Simulation summary

formula, space group, functional, volume [Å³/atom]
FeSrCs2Br6, C2/m, r2SCAN+U+rVV10, 35.6
IrLa3Sr, Imma, r²SCAN, 38.3